Relaxed structures from a DFT study of F on C's site next to Ge on Si's site in SiC (P63mc)

They can include metastable forms and reference structures, such as a clean host or a free molecule. Learned potentials proposed many of the starting structures, and made any amorphous part.

A periodic cell (C199FGeSi199, charge +1), relaxed in DD-r2SCAN (15.1% exact exchange):
400
Lattice="15.3472 0 0 -7.6736 13.2911 0 0 0 20.0951" pbc="T T T"
Si 6.137 0.002 -0.002
Si 9.205 10.635 -0.001
C -0.002 0.002 1.885
C 3.066 0.004 1.884
C 6.135 0.005 1.884
C 9.208 0.001 1.882
C 12.278 0.001 1.883
C 1.53 2.649 1.863
C 4.601 2.663 1.887
C 7.672 2.658 1.883
C 10.742 2.658 1.882
C 13.811 2.659 1.881
C -0.021 5.324 1.86
C 3.057 5.324 1.88
C 6.133 5.317 1.887
C 9.203 5.318 1.882
C 12.268 5.32 1.878
C -1.544 7.98 1.878
C 1.518 7.989 1.862
C 4.608 7.983 1.865
C 7.669 7.976 1.884
C 10.737 7.977 1.883
C -3.075 10.637 1.883
C -0.008 10.64 1.879
C 3.067 10.636 1.88
C 6.137 10.635 1.883
C 9.205 10.635 1.884
Si 1.496 4.417 2.447
Si -0.003 1.772 2.509
Si 3.066 1.773 2.507
Si 6.139 1.775 2.512
Si 9.209 1.772 2.509
Si 12.277 1.772 2.51
Si -1.551 4.431 2.498
Si 4.602 4.432 2.493
Si 7.674 4.428 2.508
Si 10.736 4.43 2.508
Si -3.078 7.092 2.507
Si -0.012 7.096 2.492
Si 3.061 7.127 2.451
Si 6.136 7.091 2.508
Si 9.203 7.089 2.511
Si -4.609 9.749 2.511
Si 7.671 9.748 2.512
Si -1.542 9.753 2.507
Si 1.527 9.761 2.499
Si 4.603 9.752 2.507
Si -6.141 12.407 2.512
Si -3.072 12.409 2.511
Si -0.003 12.412 2.508
Si 3.069 12.407 2.51
Si 6.138 12.406 2.512
C 1.482 4.422 4.325
C 3.05 7.135 4.334
C 0.009 1.781 4.408
C 3.07 1.78 4.402
C 6.136 1.784 4.405
C 9.213 1.769 4.4
C 12.283 1.771 4.402
C -1.555 4.431 4.391
C 7.668 4.424 4.396
C 10.735 4.428 4.398
C 4.569 4.451 4.432
C -3.079 7.091 4.4
C -0.015 7.097 4.389
C 6.131 7.084 4.402
C 9.201 7.087 4.402
C -4.609 9.749 4.402
C 4.601 9.742 4.401
C 7.671 9.745 4.404
C -1.541 9.754 4.4
C 1.525 9.764 4.392
C -6.138 12.408 4.404
C -3.071 12.412 4.403
C -0.002 12.415 4.399
C 3.073 12.404 4.401
C 6.143 12.405 4.405
Si 2.993 5.359 4.701
Si 0.004 0.004 5.024
Si 3.069 0.003 5.024
Si 6.138 0.006 5.024
Si 9.213 -0.001 5.022
Si 12.282 -0.001 5.023
Si -1.533 2.66 5.022
Si 1.546 2.672 5.018
Si 4.6 2.655 5.034
Si 7.683 2.654 5.023
Si 10.747 2.656 5.022
Si -0.041 5.326 4.992
Si 6.15 5.318 5.028
Si 9.205 5.314 5.023
Si 12.261 5.319 5.017
Si -1.553 7.985 5.018
Si 1.507 8.005 4.994
Si 4.598 7.968 5.015
Si 7.669 7.973 5.025
Si 10.733 7.978 5.023
Si -3.077 10.639 5.023
Si -0.01 10.647 5.017
Si 3.07 10.634 5.021
Si 6.138 10.63 5.024
Si 9.205 10.634 5.023
F 2.432 5.628 6.369
C 0.015 0.018 6.909
C 3.076 0.012 6.909
C 4.66 2.632 6.915
C 7.713 2.631 6.907
C -1.515 2.665 6.907
C 1.599 2.747 6.913
C 10.761 2.652 6.906
C -0.069 5.33 6.895
C 6.235 5.253 6.892
C 9.224 5.308 6.908
C 12.258 5.315 6.903
C 4.56 7.928 6.894
C -1.555 7.986 6.906
C 1.494 8.022 6.894
C 7.666 7.962 6.91
C 10.732 7.977 6.908
C -3.077 10.641 6.908
C 3.07 10.622 6.906
C 6.134 10.618 6.908
C 9.205 10.635 6.908
C -0.008 10.651 6.903
C -1.523 13.287 6.908
C 1.549 13.28 6.906
C 4.615 13.287 6.907
Si 1.558 0.917 7.541
Si 4.623 0.868 7.546
Si 7.693 0.869 7.539
Si 10.754 0.88 7.537
Si 13.821 0.889 7.537
Si 6.202 3.508 7.543
Si 9.231 3.536 7.539
Si 12.286 3.543 7.537
Si 0.012 3.56 7.544
Si -1.592 6.215 7.538
Si 7.699 6.191 7.545
Si 10.737 6.204 7.538
Si 1.303 6.334 7.549
Si 6.121 8.828 7.538
Si -3.088 8.871 7.537
Si -0.038 8.901 7.537
Si 3.063 8.854 7.54
Si 9.198 8.861 7.538
Si -4.61 11.525 7.538
Si -1.54 11.524 7.538
Si 1.54 11.515 7.537
Si 4.606 11.513 7.536
Si 7.675 11.52 7.538
Si 3.209 3.523 7.64
Ge 4.611 6.025 7.615
C 1.541 0.892 9.427
C 4.615 0.88 9.434
C 7.683 0.879 9.429
C 10.75 0.882 9.426
C 13.817 0.886 9.425
C 0.01 3.544 9.429
C 6.155 3.536 9.435
C 9.219 3.54 9.429
C 12.285 3.544 9.426
C -1.536 6.204 9.425
C 1.549 6.193 9.382
C 7.683 6.196 9.434
C 10.746 6.202 9.428
C -3.073 8.863 9.426
C -0.002 8.86 9.425
C 3.075 8.852 9.427
C 6.136 8.851 9.427
C 9.206 8.86 9.427
C -4.605 11.521 9.427
C -1.533 11.516 9.427
C 1.539 11.513 9.426
C 4.607 11.515 9.425
C 7.674 11.519 9.426
C 3.091 3.525 9.489
C 4.63 6.191 9.548
Si 0.003 -0.001 10.047
Si -1.531 2.655 10.05
Si -0.007 5.307 10.048
Si 1.541 7.985 10.046
Si 10.741 7.975 10.05
Si -6.139 10.632 10.05
Si 3.074 10.631 10.049
Si 6.14 10.629 10.047
Si 4.609 13.288 10.048
Si 3.075 -0.001 10.053
Si 4.634 2.642 10.08
Si 7.69 2.65 10.056
Si 1.537 2.65 10.069
Si 10.751 2.654 10.05
Si 3.085 5.305 10.081
Si 6.168 5.302 10.089
Si 9.217 5.311 10.054
Si 12.276 5.314 10.052
Si -1.54 7.978 10.051
Si 4.612 7.976 10.074
Si 7.675 7.97 10.052
Si -3.071 10.634 10.05
Si 0.002 10.635 10.052
Si -1.525 13.285 10.055
Si 1.543 13.286 10.051
C 0.004 -0.001 11.93
C 3.072 0 11.934
C -1.53 2.657 11.931
C 1.535 2.656 11.944
C 7.683 2.653 11.939
C 10.749 2.655 11.933
C -3.067 5.315 11.932
C 0.005 5.318 11.926
C 9.214 5.312 11.937
C -4.604 7.974 11.932
C -1.535 7.975 11.931
C 1.536 7.968 11.925
C 7.675 7.972 11.934
C -6.138 10.632 11.932
C -3.069 10.633 11.932
C 0.002 10.631 11.932
C 3.073 10.629 11.932
C 6.141 10.63 11.931
C -1.529 13.288 11.936
C 1.54 13.287 11.933
C 4.609 13.288 11.931
C 4.616 2.653 11.951
C 3.061 5.315 11.95
C 6.154 5.306 11.96
C 4.606 7.978 11.95
Si 0.001 1.768 12.566
Si 3.074 1.769 12.569
Si 6.15 1.767 12.573
Si 9.216 1.767 12.565
Si 12.282 1.769 12.561
Si -1.534 4.429 12.559
Si 1.532 4.427 12.573
Si 4.61 4.427 12.574
Si 7.685 4.422 12.577
Si 10.747 4.427 12.564
Si -3.07 7.088 12.561
Si -0.001 7.089 12.56
Si 3.071 7.089 12.57
Si 6.144 7.086 12.572
Si 9.21 7.086 12.563
Si -4.604 9.746 12.561
Si -1.535 9.747 12.561
Si 1.537 9.746 12.559
Si 4.607 9.749 12.569
Si 7.675 9.745 12.562
Si -6.137 12.403 12.562
Si -3.066 12.404 12.563
Si 0.005 12.403 12.564
Si 3.074 12.403 12.561
Si 6.143 12.402 12.56
C 12.28 1.771 14.45
C -1.533 4.43 14.448
C -3.07 7.088 14.449
C 0 7.088 14.447
C -1.535 9.747 14.449
C 1.536 9.745 14.447
C 3.072 12.404 14.45
C 6.141 12.404 14.449
C 0 1.77 14.453
C 3.071 1.771 14.455
C 6.144 1.77 14.459
C 9.212 1.77 14.453
C 1.532 4.429 14.457
C 4.604 4.43 14.458
C 7.679 4.426 14.462
C 10.745 4.428 14.452
C 3.069 7.089 14.455
C 6.14 7.088 14.457
C 9.209 7.087 14.452
C -4.604 9.746 14.45
C 4.606 9.748 14.455
C 7.674 9.746 14.451
C -6.138 12.404 14.451
C -3.068 12.405 14.452
C 0.002 12.404 14.451
Si 12.28 -0.001 15.071
Si -1.534 2.657 15.07
Si 1.534 2.656 15.074
Si 4.607 2.656 15.076
Si 7.678 2.655 15.078
Si 10.745 2.657 15.073
Si -3.069 5.316 15.07
Si -0.002 5.317 15.072
Si 3.068 5.316 15.074
Si 6.142 5.315 15.076
Si 9.211 5.315 15.076
Si -4.604 7.975 15.071
Si -1.536 7.975 15.068
Si 1.534 7.975 15.071
Si 4.605 7.976 15.074
Si 7.676 7.974 15.074
Si -6.138 10.632 15.072
Si -3.07 10.633 15.071
Si 0 10.633 15.07
Si 3.07 10.633 15.071
Si 6.141 10.633 15.072
Si -7.673 13.289 15.071
Si -4.603 13.289 15.073
Si -1.533 13.289 15.075
Si 1.537 13.29 15.073
C -0.001 -0.001 16.954
C 3.07 0 16.956
C 6.138 0 16.957
C 9.208 0 16.956
C 12.278 0 16.954
C -1.536 2.658 16.953
C 1.534 2.658 16.956
C 4.604 2.658 16.958
C 7.674 2.657 16.96
C 10.743 2.658 16.956
C -0.003 5.318 16.954
C 3.068 5.317 16.956
C 6.139 5.316 16.958
C 9.208 5.317 16.958
C 12.276 5.317 16.953
C -4.606 7.975 16.955
C -1.538 7.976 16.951
C 1.532 7.976 16.953
C 4.604 7.975 16.956
C 7.674 7.975 16.956
C -6.14 10.633 16.956
C -3.071 10.634 16.955
C -0.001 10.635 16.953
C 3.068 10.634 16.954
C 6.139 10.634 16.955
Si 1.534 0.884 17.58
Si 4.603 0.886 17.584
Si 7.674 0.885 17.585
Si 10.743 0.886 17.583
Si 13.812 0.886 17.581
Si -0.003 3.544 17.578
Si 3.069 3.544 17.58
Si 6.139 3.544 17.585
Si 9.209 3.544 17.585
Si 12.277 3.545 17.582
Si -1.54 6.205 17.577
Si 1.532 6.204 17.577
Si 4.604 6.203 17.58
Si 7.673 6.203 17.584
Si 10.742 6.204 17.582
Si -3.072 8.862 17.581
Si -0.005 8.864 17.577
Si 3.068 8.863 17.578
Si 6.14 8.863 17.58
Si 9.207 8.862 17.583
Si -4.605 11.519 17.583
Si -1.537 11.52 17.582
Si 1.533 11.52 17.582
Si 4.604 11.52 17.582
Si 7.673 11.519 17.583
C 1.532 0.883 19.468
C 4.602 0.889 19.476
C 7.672 0.886 19.475
C 10.742 0.887 19.473
C 13.811 0.887 19.472
C -0.004 3.545 19.467
C 3.067 3.545 19.471
C 6.137 3.545 19.476
C 9.207 3.545 19.475
C 12.276 3.546 19.472
C -1.544 6.208 19.465
C 1.529 6.206 19.468
C 4.602 6.204 19.472
C 7.67 6.204 19.476
C 10.738 6.205 19.472
C -3.075 8.864 19.471
C -0.009 8.866 19.465
C 3.066 8.863 19.468
C 6.14 8.864 19.469
C 9.205 8.863 19.474
C -4.607 11.521 19.474
C -1.539 11.522 19.473
C 1.532 11.52 19.472
C 4.603 11.52 19.472
C 7.672 11.52 19.474
Si 3.067 0.001 20.092
Si 9.208 0.001 20.092
Si 12.277 0.001 20.093
Si 15.345 0.001 20.093
Si 1.53 2.652 20.077
Si 4.602 2.66 20.09
Si 7.673 2.658 20.093
Si 10.742 2.658 20.092
Si 13.81 2.658 20.089
Si -0.012 5.321 20.074
Si 3.065 5.319 20.078
Si 6.136 5.317 20.091
Si 9.206 5.317 20.092
Si 12.271 5.319 20.088
Si -1.542 7.979 20.086
Si 1.525 7.983 20.075
Si 4.606 7.981 20.078
Si 7.671 7.977 20.092
Si 10.739 7.977 20.092
Si -3.074 10.636 20.092
Si -0.005 10.637 20.089
Si 3.068 10.636 20.089
Si 6.138 10.635 20.092

A periodic cell (C199FGeSi199, net moment 1 μB), relaxed in DD-r2SCAN (15.1% exact exchange):
400
Lattice="15.3472 0 0 -7.6736 13.2911 0 0 0 20.0951" pbc="T T T"
Si 9.212 0.003 0.001
Si 4.599 2.656 0
Si 7.667 2.661 0
Si 10.734 2.664 -0.001
Si 13.808 2.662 0.002
Si -0.002 5.311 0.001
Si 3.064 5.312 0.001
Si 6.134 5.32 0.001
Si 9.203 5.321 0
Si 12.275 5.314 0.001
Si -4.599 7.969 0.001
Si -1.532 7.971 0
Si 1.535 7.974 0
Si 4.605 7.982 0.001
Si 7.674 7.982 0
Si 0.004 10.633 0
Si 3.072 10.637 -0.001
Si -1.526 13.289 0.002
Si 4.609 13.289 0.006
F -7.211 12.952 1.245
C 3.128 0.024 1.842
C 9.22 10.568 1.842
C 9.201 0.008 1.885
C 12.238 0.035 1.889
C 1.501 2.59 1.871
C 4.592 2.658 1.884
C 7.655 2.665 1.884
C 10.699 2.679 1.882
C 13.714 2.705 1.867
C -0.009 5.303 1.885
C 3.055 5.303 1.885
C 6.128 5.324 1.885
C 9.193 5.331 1.883
C 12.264 5.326 1.884
C -4.596 7.967 1.885
C -1.527 7.964 1.884
C 1.537 7.973 1.884
C 4.612 8 1.885
C 7.665 7.994 1.885
C -3.037 10.615 1.867
C 0.014 10.632 1.884
C 3.076 10.646 1.884
C 6.18 10.746 1.889
C -1.522 13.288 1.885
Si 3.055 1.762 2.508
Si 6.128 1.768 2.512
Si 9.183 1.78 2.513
Si 12.219 1.808 2.513
Si -1.557 4.44 2.517
Si 1.509 4.389 2.511
Si 4.597 4.428 2.511
Si 7.662 4.438 2.512
Si 10.725 4.447 2.512
Si -3.071 7.089 2.512
Si 0.004 7.079 2.513
Si 3.069 7.09 2.512
Si 6.138 7.099 2.511
Si 9.205 7.104 2.511
Si -4.576 9.747 2.518
Si -1.518 9.737 2.505
Si 1.544 9.747 2.513
Si 4.625 9.793 2.513
Si 7.677 9.775 2.511
Si -3.057 12.381 2.518
Si 0.002 12.405 2.513
Si 3.054 12.416 2.518
Ge -0.165 1.641 2.597
Si 6.095 12.546 2.615
Si -5.67 12.134 2.669
C 3.059 1.768 4.405
C 6.133 1.773 4.404
C 9.199 1.777 4.405
C 12.265 1.782 4.41
C -1.544 4.432 4.409
C 1.528 4.421 4.403
C 4.6 4.43 4.402
C 7.667 4.434 4.403
C 10.734 4.437 4.404
C -3.07 7.088 4.405
C 0.001 7.085 4.403
C 3.069 7.089 4.401
C 6.137 7.093 4.402
C 9.204 7.094 4.404
C -4.602 9.738 4.412
C -1.531 9.745 4.399
C 1.539 9.748 4.403
C 4.608 9.757 4.403
C 7.673 9.758 4.406
C -6.139 12.405 4.431
C -3.06 12.408 4.411
C 0.001 12.405 4.405
C 3.064 12.412 4.408
C -0.019 1.787 4.533
C 6.118 12.413 4.47
Si 3.084 0.006 5.05
Si 6.143 0.003 5.029
Si 9.202 0.005 5.027
Si 1.533 2.661 5.049
Si 4.598 2.658 5.023
Si 7.665 2.663 5.024
Si 10.73 2.667 5.029
Si -0.004 5.313 5.024
Si 3.064 5.314 5.019
Si 6.133 5.319 5.022
Si 9.201 5.322 5.024
Si 12.271 5.32 5.027
Si -1.534 7.974 5.022
Si 1.535 7.974 5.022
Si 4.603 7.979 5.02
Si 7.671 7.98 5.023
Si 10.743 7.97 5.029
Si -3.067 10.632 5.024
Si 0.001 10.633 5.022
Si 3.069 10.638 5.025
Si 6.136 10.633 5.042
Si 12.257 0.015 5.052
Si 15.338 0.004 5.065
Si 13.791 2.673 5.063
Si 9.212 10.617 5.051
C 3.072 0.002 6.924
C 6.141 0.003 6.914
C 9.206 0.004 6.912
C 12.269 0.008 6.928
C 1.539 2.661 6.93
C 4.601 2.66 6.909
C 7.669 2.661 6.909
C 10.735 2.663 6.914
C 13.797 2.665 6.938
C -0.003 5.315 6.91
C 3.066 5.317 6.906
C 6.135 5.319 6.907
C 9.204 5.319 6.909
C 12.273 5.317 6.913
C -1.535 7.974 6.907
C 1.534 7.975 6.907
C 4.602 7.978 6.906
C 7.671 7.977 6.909
C 10.741 7.972 6.914
C -3.068 10.632 6.91
C 0 10.633 6.907
C 3.069 10.636 6.909
C 6.138 10.632 6.922
C 9.208 10.629 6.925
C -7.671 13.283 6.94
Si 4.608 0.89 7.543
Si 7.672 0.89 7.54
Si 10.735 0.893 7.547
Si -0.003 3.546 7.546
Si 3.071 3.547 7.544
Si 6.135 3.547 7.536
Si 9.202 3.548 7.539
Si -1.538 6.202 7.537
Si 1.533 6.203 7.535
Si 4.6 6.204 7.533
Si 7.67 6.204 7.536
Si 10.739 6.202 7.54
Si -3.07 8.859 7.537
Si -0.001 8.861 7.535
Si 3.068 8.862 7.535
Si 6.137 8.859 7.541
Si 9.208 8.855 7.543
Si -4.601 11.517 7.543
Si -1.534 11.52 7.536
Si 1.533 11.521 7.537
Si 4.602 11.521 7.543
Si 1.536 0.888 7.553
Si 13.809 0.888 7.552
Si 12.267 3.549 7.552
Si 7.673 11.514 7.555
C 1.536 0.887 9.437
C 4.606 0.888 9.431
C 7.674 0.888 9.429
C 10.739 0.89 9.434
C 13.811 0.887 9.437
C -0.001 3.545 9.433
C 3.071 3.547 9.432
C 6.138 3.546 9.426
C 9.205 3.546 9.429
C 12.271 3.547 9.437
C -1.537 6.202 9.427
C 1.534 6.203 9.426
C 4.603 6.203 9.424
C 7.672 6.203 9.426
C 10.741 6.201 9.429
C -3.07 8.86 9.426
C 0 8.861 9.426
C 3.068 8.862 9.426
C 6.137 8.859 9.429
C 9.208 8.858 9.431
C -4.603 11.518 9.43
C -1.534 11.52 9.426
C 1.534 11.521 9.427
C 4.603 11.52 9.431
C 7.673 11.516 9.438
Si 3.072 0 10.049
Si 6.141 0.001 10.047
Si 9.207 0.001 10.05
Si 4.605 2.66 10.049
Si 7.672 2.66 10.048
Si -0.001 5.318 10.048
Si 3.069 5.319 10.047
Si 6.137 5.317 10.046
Si 9.206 5.317 10.048
Si -4.604 7.973 10.047
Si -1.535 7.974 10.046
Si 1.534 7.975 10.046
Si 4.602 7.974 10.046
Si 7.672 7.973 10.048
Si -6.138 10.63 10.05
Si -3.067 10.632 10.046
Si 0 10.633 10.046
Si 3.067 10.633 10.047
Si 0 -0.001 10.052
Si 12.275 0.001 10.051
Si 1.535 2.661 10.05
Si 10.738 2.661 10.053
Si 13.809 2.66 10.051
Si 12.275 5.318 10.051
Si 6.137 10.631 10.05
C 0 -0.001 11.932
C 3.073 -0.001 11.93
C 6.142 0 11.93
C 9.208 0 11.933
C 12.276 0 11.933
C -1.536 2.659 11.933
C 1.536 2.66 11.932
C 4.606 2.659 11.931
C 7.673 2.659 11.932
C 10.741 2.659 11.936
C -3.07 5.317 11.934
C -0.001 5.318 11.931
C 3.07 5.318 11.93
C 6.138 5.317 11.93
C 9.207 5.316 11.932
C -4.603 7.972 11.93
C -1.534 7.974 11.93
C 1.535 7.974 11.931
C 4.603 7.973 11.929
C 7.673 7.973 11.93
C -6.136 10.63 11.93
C -3.066 10.631 11.927
C 0.001 10.632 11.93
C 3.068 10.633 11.93
C 6.137 10.631 11.931
Si 0 1.773 12.555
Si 3.072 1.773 12.555
Si 6.14 1.772 12.559
Si 9.207 1.772 12.561
Si 12.276 1.773 12.56
Si -1.535 4.431 12.56
Si 1.535 4.434 12.556
Si 4.604 4.431 12.559
Si 7.673 4.431 12.56
Si 10.742 4.431 12.561
Si -3.068 7.088 12.559
Si 0.001 7.089 12.559
Si 3.069 7.089 12.559
Si 6.138 7.088 12.558
Si 9.209 7.088 12.559
Si -4.599 9.744 12.553
Si -1.532 9.745 12.558
Si 1.535 9.746 12.559
Si 4.601 9.744 12.555
Si 7.674 9.744 12.554
Si -6.136 12.404 12.553
Si -3.064 12.402 12.554
Si 0.002 12.404 12.559
Si 3.069 12.404 12.559
Si 6.138 12.404 12.555
C 0.001 1.773 14.443
C 3.072 1.772 14.442
C 6.14 1.771 14.448
C 12.277 1.772 14.449
C -1.533 4.43 14.45
C 1.536 4.436 14.442
C 4.604 4.431 14.448
C 7.673 4.431 14.45
C -3.066 7.086 14.448
C 0.002 7.088 14.449
C 3.07 7.088 14.45
C 6.138 7.088 14.448
C 9.209 7.088 14.448
C -4.595 9.741 14.438
C -1.53 9.744 14.447
C 1.536 9.745 14.449
C 4.599 9.742 14.44
C 7.674 9.744 14.441
C -6.134 12.402 14.439
C -3.061 12.4 14.439
C 0.004 12.403 14.448
C 3.07 12.404 14.45
C 6.138 12.403 14.442
C 9.208 1.772 14.45
C 10.743 4.43 14.451
Si 0.002 -0.001 15.05
Si -6.129 10.625 15.047
Si 6.132 10.626 15.049
Si -4.593 13.287 15.049
Si 9.21 0 15.071
Si 12.278 -0.001 15.065
Si -1.534 2.658 15.065
Si 1.537 2.666 15.052
Si 4.605 2.659 15.067
Si 7.673 2.658 15.071
Si 10.742 2.658 15.07
Si -3.069 5.316 15.07
Si 0.001 5.317 15.069
Si 3.07 5.317 15.07
Si 6.138 5.317 15.071
Si 9.208 5.317 15.071
Si -4.6 7.971 15.065
Si -1.532 7.973 15.07
Si 1.536 7.974 15.071
Si 4.604 7.973 15.07
Si 7.673 7.973 15.067
Si -3.063 10.629 15.064
Si 0.003 10.631 15.07
Si 3.069 10.631 15.068
Si -1.53 13.289 15.066
C 1.538 2.67 16.927
C 4.605 2.659 16.95
C -4.598 7.968 16.947
C -6.123 10.618 16.921
C -3.062 10.629 16.948
C 6.128 10.623 16.923
C -7.665 13.285 16.935
C -4.585 13.285 16.925
C -1.526 13.289 16.948
C 9.212 0 16.955
C 12.28 0 16.952
C -1.534 2.656 16.952
C 7.673 2.659 16.954
C 10.741 2.658 16.953
C -3.068 5.314 16.952
C 0.001 5.314 16.953
C 3.07 5.317 16.954
C 6.138 5.317 16.955
C 9.207 5.317 16.954
C -1.531 7.972 16.953
C 1.536 7.974 16.955
C 4.604 7.974 16.956
C 7.672 7.974 16.951
C 0.004 10.631 16.953
C 3.071 10.633 16.953
Si 1.568 0.9 17.513
Si 7.677 11.479 17.505
Si 4.617 0.886 17.572
Si 7.677 0.887 17.583
Si 10.744 0.888 17.584
Si 13.812 0.886 17.561
Si 0.001 3.543 17.578
Si 3.071 3.545 17.579
Si 6.138 3.545 17.584
Si 9.205 3.546 17.583
Si 12.274 3.544 17.58
Si -1.534 6.2 17.583
Si 1.535 6.201 17.584
Si 4.603 6.203 17.586
Si 7.672 6.203 17.584
Si 10.744 6.199 17.582
Si 9.215 8.85 17.571
Si -3.066 8.856 17.58
Si 0.002 8.859 17.584
Si 3.07 8.861 17.584
Si 6.138 8.861 17.581
Si -4.597 11.514 17.565
Si -1.529 11.518 17.58
Si 1.537 11.519 17.583
Si 4.606 11.518 17.576
C 1.579 0.899 19.376
C 7.683 11.465 19.36
C 4.62 0.886 19.459
C 7.679 0.889 19.472
C 10.753 0.89 19.475
C 13.843 0.869 19.481
C -0.003 3.537 19.47
C 3.062 3.539 19.473
C 6.133 3.547 19.473
C 9.201 3.548 19.471
C 12.273 3.538 19.466
C -1.535 6.197 19.473
C 1.532 6.2 19.474
C 4.599 6.206 19.477
C 7.668 6.208 19.474
C 10.743 6.198 19.47
C 9.216 8.847 19.458
C -3.066 8.854 19.468
C 0.002 8.86 19.474
C 3.07 8.864 19.474
C 6.139 8.875 19.478
C -4.597 11.514 19.458
C -1.527 11.52 19.468
C 1.539 11.522 19.473
C 4.608 11.525 19.469
Si -7.599 13.241 19.775
Si 3.09 0 20.064
Si 1.525 2.64 20.085
Si -3.056 10.625 20.088
Si 9.217 10.613 20.061
Si 6.15 10.657 20.086
